Computed values

Within hybrid DFT (HSE06), monoclinic ScSbO$_4$ [P2$_1$/c, monoclinic] is found to have a minimum interatomic distance of 1.938 angstrom. Within MS-B86bl, TiAgAl3 [R3m] is found to have a near-Fermi-level density of states (DOS, window half-width ≈ 0.4 eV) of 0.543 states/eV per atom.